compound & space group & theory & mean atomic volume [Å3/atom] \\
\hline
Zr5MnSb2 (zirconium manganese antimonide) & I4/mcm & SevenNet-0 (machine-learned potential) & 21.3 \\
SrPd2As2P2 & Immm & optB88-vdW & 21.9 \\